Formula, Symmetry, System, Functional, Remark, "Equilibrium activation energy for diffusion by the Mo vacancy mechanism, relative to its most stable site (Mo-rich limit) [eV]", "Activation energy for Mo-vacancy-mediated diffusion at equilibrium under P-rich conditions, referenced to the most stable site [eV]"
MoP (molybdenum phosphide), No. 187, "La impurity, Δμi ≤ 0 and vacancy E_f ≥ 0 as the only bounds on the rich limits, no limits from other compounds", optB86b-vdW on r²SCAN geometries, the same calculation in r2SCAN missed its lab check; this route is in doubt, 5.72, 4.35